compound	space group	case	theory	remark	result
gas-phase ion-pair formation e⁻ + AlH2(NEtMe2) → AlH(NEtMe2)⁺ + H⁻ + e⁻	-	-	PBE0-D3(BJ)//ωB97X-D3(BJ)	not checked against measurements	0 K thermochemical threshold energy 7.92 eV
oxidation of the Si–Ge bond in the SiGe cluster model SiH$_3$-GeH$_3$ by HO$_2$⁻ in water	-	1 M etchant, +3 explicit H2O, multi-step oxidation	r2SCAN-D4/SMD//B3LYP-D4	this method missed its lab check	relative Gibbs energy of the pre-reactive complex (25 °C, separated reactants as zero) 18.8 kJ mol⁻¹; ΔG‡(TS1) vs. separated reactants (Si–O formation, 25 °C) 33.9 kJ mol⁻¹; ΔG of the adduct intermediate with respect to the separate reactants at 25 °C 12.3 kJ mol⁻¹; G(TS2) − G(separated reactants) at 25 °C (TS2: Ge–O formation, Si–Ge and O–O cleavage) 18.1 kJ mol⁻¹; G(product complex) − G(separated reactants) at 25 °C -417.2 kJ mol⁻¹
bare monoclinic HfO2(-111)	-	ordered monolayer of the phosphonic acid C10H6F17O3P (R-PO(OH)2 → RPO3H* + H*, R = 1H,1H,2H,2H-perfluorodecyl, H* on a surface anion), 3.44 molecules per nm², 3 per cell	r2SCAN+rVV10 on rev-vdW-DF2 geometries	not checked against measurements	SAM formation energy per molecule vs the unfunctionalized surface and gas-phase precursor (negative if exothermic) -4.17 eV
bare Cu(111)	-	surface Cu atom (bonded to 9 Cu, and to Al and Cl of the adsorbate; 0.1 Å above the adsorbate-free surface's top heavy atom) beside reacted Al2Cl6 (split into Al2Cl5 (on Cu) and Cl (on Cu)), coverage 1.14 per nm²	PBEsol ΔSCF on r2SCAN+rVV10 geometries	its lab check passed, but had no case like this; other products may be lower	Cu 2p3/2 core-level binding energy (CLBE, Fermi-level reference, aligned to one measured peak) 932.73 eV; ΔBE(Cu 2p3/2) vs. the substrate peak -0.08 eV
Si(100)-(2×1), with one H on each dimer atom	-	C atom (in C8H11O2Si; bonded to H and 2 C; one of 5 alike) of the adsorbed product of the step Si-H* + SiPh(OMe)3 → Si-SiPh(OMe)2* + MeOH, coverage 0.85 per nm²	r2SCAN ΔSCF on r2SCAN+rVV10 geometries	not checked against measurements; the product may have lower forms	initial-state part of the C 1s shift (relative to C bonded to H and 2 C in gaseous SiPh(OMe)3, 1.39 and 1.40 Å from its heavy neighbours) 0.40 eV
bare TiN(100) surface	-	tetraisopropoxohafnium adsorbed, 1.78 nm² supercell	transition-state theory on rev-vdW-DF2//r2SCAN+rVV10	not checked against measurements	k$_B$ T² d ln k$_{des}$/dT for molecular desorption at 250 °C 3.35 eV; log10 of the rate coefficient for molecular desorption in s⁻¹ at 150 °C -16.4; log10 of the rate coefficient for molecular desorption in s⁻¹ at 250 °C -8.7; log10 of the rate coefficient for molecular desorption in s⁻¹ at 350 °C -3.6; log10 of the rate coefficient for molecular desorption in s⁻¹ at 450 °C 0.1
wurtzite GaN with In on 33.3% of the cation sites	-	(0001) film at +3% biaxial strain, one quasi-random Ga32In16N48 cell	r2SCAN+rVV10	the same calculation in HSE06 missed its lab check	calculated bandgap energy (counting any defect levels) 1.07 eV
pair of neutral Ne and Ru atoms in vacuum	-	ΔE = E$_{pair}$ − ΣE_atom, lowest electronic state identified	scalar-relativistic r2SCAN	not checked against measurements	interaction potential at an internuclear distance of 0.5 Å 878.0 eV; interaction potential at an internuclear distance of 0.6 Å 477.1 eV; interaction potential at an internuclear distance of 0.7 Å 273.7 eV; interaction potential at an internuclear distance of 0.8 Å 167.5 eV; interaction potential at an internuclear distance of 0.9 Å 106.7 eV; interaction potential at an internuclear distance of 1 Å 68.98 eV
gas-phase reaction GaH2Cl → GaHCl + H	-	-	a collision-limit estimate on ωB97M(2)//PBE0-D3(BJ)	not checked against measurements	upper bound on log10(k∞/s⁻¹) at 200 °C -19.5; upper bound on log10(k∞/s⁻¹) at 300 °C -13.1; upper bound on log10(k∞/s⁻¹) at 400 °C -8.7
gaseous TiEtCl	-	name: chloro(ethyl)titanium	CCSD(T)//ωB97X-D3(BJ)	not checked against measurements; a ground state's spin is unsure	AEA with rearrangement upon electron attachment 0.66 eV; anion VDE (rearranged anion structure) 0.90 eV
amorphous In-Ga-Zn oxide (In:Ga:Zn = 2:1:1)	-	O atom (bonded to 2 In, 1 Ga and 1 Zn at 1.83 to 2.31 Å), defect-free, quenched sample 3	r²SCAN	such values missed their lab check; a learned potential made the glass	¹⁷O quadrupolar coupling constant C_Q 3.05 MHz; η (EFG) 0.89
C	Fd-3m, No. 227	Ga$_{\mathrm{C}}$ defect	HSE	not checked against measurements	emission linewidth at 300 K for electron capture by the 0 charge state 0.43 eV
the gas-phase protolysis Al(N(CH3)2)3 + CH3OH → Al(N(CH3)2)2(CH3O) + HN(CH3)2	-	-	ωB97X-D3(BJ)	-	r(Al–N) of the reacting bond in the first reactant 1.78 Å; Mayer bond order of the reacting Al-N bond in the first reactant 1.11; Hirshfeld atomic charge on aluminum in reactant 1 0.58 e; r(H-O) for the reacting bond of reactant 2 0.96 Å; Mayer bond order (MBO) of the reactive H–O bond in the second reactant 0.98
low-density non-crystalline InGaZnO$_4$ (mass density 4.75 g/cm³)	-	O atom (neighbours Zn at 1.90 Å (which has 4 O), Zn at 1.93 Å (4 O), In at 2.08 Å (4 O)), defect-free quenched configuration #3, spectral broadening 1 eV, measured ZnO peak used as the energy calibration standard	r2SCAN with half a core hole	not checked against measurements; a learned potential made the glass	σ$_{peak}$ (O K-edge absorption, 1st of 2 peaks) 1.10 Mb; O K-edge XAS peak cross-section (peak 2 of 2) 0.49 Mb
the gas-phase reaction Mg(acac)2(NH3) → Mg(acac)2 + NH3	-	acac: acetylacetonato	r2SCAN-D4//PBE0-D3(BJ)	not checked against measurements	ΔH$_{diss}$(298 K) of the bond 52.8 kJ mol⁻¹
gas-phase reaction Ti(NMe2)4(AsH3) → Ti(NMe2)4 + AsH3	-	-	r2SCAN-D4//PBE0-D3(BJ)	not checked against measurements; a ligand is only loosely held	ΔH$_{diss}$(298 K) of the bond 9.4 kJ mol⁻¹
Rh	Fm-3m	free-standing 1.75 nm thick (110) film, 13 atomic layers, 300 K, current along [001]	PBEsol on rescaled r2SCAN geometries	not checked against measurements; functionals differ widely on its moments	G$_{ball}$/W 32.3 G₀/nm; Sharvin conductance per unit area 1.44 ×10¹⁵ S/m²; ballistic conductance per area normalized to the bulk value 0.602; conductivity normalised by its bulk value at the same constant τ 0.384
gas-phase reaction AsH2(vinyl) → AsH + C2H4	-	-	CCSD(T)//PBE0-D3(BJ)	not checked against measurements; the products need a change of spin	H$_{TS}$ − H$_{reactants}$ at 298 K, single step 168.2 kJ mol⁻¹
gaseous TaH	-	name: tantalum monohydride	r2SCAN-D4//ωB97X-D3(BJ)	not checked against measurements; a ground state's spin is unsure	vertical electron affinity EA_v 0.74 eV; adiabatic electron affinity (AEA) 0.77 eV
α-GaN	-	Cd$_{\mathrm{Ga}}$ defect, direction-averaged, q = -1, n$_{def}$ = 1e20 cm⁻³, carrier-phonon scattering not included	r2SCAN + T-matrix and Boltzmann transport	this method missed its lab check on dopants that give free carriers; the defect's scattering is probably a little low	κ$_{ph}$ at T = 200 K 177 W m-1 K-1; κ$_{ph}$ at T = 400 K 95.3 W m-1 K-1; κ$_{ph}$ at T = 600 K 68.1 W m-1 K-1
Al	Fm-3m	Ru on Al's site at the top of the slip by 1/6[11-2] on (111)	r²SCAN	not checked against measurements	E$_{seg}$ at the site nearest the fault plane, negative for binding 0.117 eV; segregation energy at the lowest-energy site near the fault (negative = bound) -0.058 eV; Δγ per 1% of sites (dilute random solution estimate) 6.7 mJ/m²
hydrogen-free silicon oxycarbide glass with 9 atomic percent carbon (simulated as Si$_{42}$C$_{10}$O$_{64}$)	-	one He atom, single-cell bottleneck in a ring containing 6 silicon, 1 carbon and 5 oxygen atoms, center-to-nearest-atom distance 1.78 Å in the pristine glass, closest approach 2.16 Å between He and O	r2SCAN+rVV10	the glass is a bond-switching model	hop distance over the barrier 7.9 Å; maximum net host-atom displacement Δr$_{max}$ for the jump 0.0 Å; single-hop migration barrier from the shallower site (coarser settings) 0.71 eV; energy barrier for that single jump from its lower-energy side at coarser settings 0.71 eV
amorphous In-Ga-Zn oxide (In:Ga:Zn = 1:1:2)	-	Zn atom (bonded to 5 O; 3.31 Å from the defect) at an O vacancy (charge 0; the missing O was bonded to 2 Ga and 1 Zn; nearest metals Ga at 1.5 Å, Ga at 1.8 Å, Ga at 3.2 Å, Zn at 3.3 Å and Zn at 3.4 Å)	LAK on r2SCAN geometries	such values missed their lab check; a learned potential made the glass; includes a lasting rearrangement of the glass	⁶⁷Zn quadrupolar coupling constant C_Q -23.9 MHz
gas-phase dissociation AlH2(iPr)⁺ → AlH2 + iPr⁺	-	-	ωB97M-V//ωB97X-D3(BJ)	not checked against measurements	dissociation energy D_0 1.95 eV